First-principles data

[r²SCAN] SrCaTi2Ge2O10 (P21) (remark: signs depend on the cell's orientation): piezoelectric stress coefficient (e34) = -0.45 C/m², piezoelectric stress coefficient (e36) = 0.34 C/m²
[r2SCAN with spin–orbit coupling] KErS2 (potassium erbium sulfide) (No. 166), holes: Seebeck coefficient at 900 K (doping 1e+18 per cm³) = 703 μV/K, Seebeck coefficient at 900 K (doping 1e+19 per cm³) = 505 μV/K, Seebeck coefficient at 900 K (doping 1e+20 per cm³) = 312 μV/K, Seebeck coefficient at 900 K (doping 1e+21 per cm³) = 149 μV/K
[r2SCAN with spin–orbit coupling] Cu2HgSnTe3Se (No. 8) (remark: The undoped crystal's own electrons and holes change the coefficient by 10 μV/K or more up to 10²⁰ per cm³ at 300 K, up to 10²⁰ at 600 K and up to 10²⁰ at 900 K, and the second set's often at heavier doping and lower temperature too. Those values, of which some even have their sign reversed, hang on the overlap, and on giving electrons and holes the same relaxation time. r2SCAN can close a real gap. HSE06 gives these bands a gap of 0.15 eV): undoped Seebeck coefficient with scattering by density of states (300 K) = -68 μV/K, undoped Seebeck coefficient with scattering by density of states (600 K) = -68 μV/K, undoped Seebeck coefficient with scattering by density of states (900 K) = -62 μV/K
[HSE06 with spin–orbit coupling] Cu2CdGeTe2S2 (No. 42), holes: Seebeck coefficient at 300 K (doping 1e+18 per cm³) = 430 μV/K, Seebeck coefficient at 300 K (doping 1e+19 per cm³) = 247 μV/K, Seebeck coefficient at 300 K (doping 1e+20 per cm³) = 126 μV/K, Seebeck coefficient at 300 K (doping 1e+21 per cm³) = 66 μV/K
[PBEsol with spin–orbit coupling] Ta (Im-3m): electron phonon coupling lambda = 0.95, superconducting temperature = 7.8 K, superconducting temperature anisotropic = 7.9 K, superconducting temperature by McMillan's formula = 7.9 K, superconducting temperature by Allen and Dynes formula = 8.2 K, superconducting gap = 1.3 meV; vs experiment: electron–phonon coupling constant = 0.69 (empirical, from tunnelling or Tc measurements), superconducting temperature = 4.48 K (bcc)
[r2SCAN+U] NaFeGe2O6 (C2/c): vibrational free energy (50 K) = 71 meV/atom, vibrational free energy (100 K) = 70 meV/atom, vibrational free energy (200 K) = 61 meV/atom, vibrational free energy (298 K) = 45 meV/atom, vibrational free energy (600 K) = -40 meV/atom, vibrational free energy (1000 K) = -207 meV/atom
[r²SCAN] MgIn2S4 (Fd-3m), at 300 K: median free path (heat carriers) = 140 nm, median speed (heat carriers) = 2.9 km/s, median lifetime (heat carriers) = 55 ps
[HSE06 with spin–orbit coupling] Zn2SeS (P3m1), holes: Seebeck coefficient at 300 K (doping 1e+18 per cm³) = 429 μV/K, Seebeck coefficient at 300 K (doping 1e+19 per cm³) = 239 μV/K, Seebeck coefficient at 300 K (doping 1e+20 per cm³) = 101 μV/K, Seebeck coefficient at 300 K (doping 1e+21 per cm³) = 42 μV/K
[r²SCAN] Cs2NaAl3F12 (cesium sodium aluminum fluoride) (No. 166): strongest infrared line = 556 cm-1, strongest infrared line's intensity = 1323 km/mol, total infrared intensity = 5044 km/mol, highest polar longitudinal frequency = 776 cm-1
[r²SCAN] Na3VO3S (R3c): volume = 15.9 Å³/atom
[r²SCAN] CaHf(SO4)3 (R3c): highest phonon frequency = 1356 cm-1, mean phonon frequency = 502 cm-1, Debye temperature of the mean phonon frequency = 964 K, widest phonon gap = 288 cm-1, zero point energy = 93.5 meV/atom, isochoric specific heat at 298 K = 0.539 J/(g K)
[r²SCAN] YAuGeS3 (No. 62) (remark: without LO-TO splitting): top optical phonon = 377 cm-1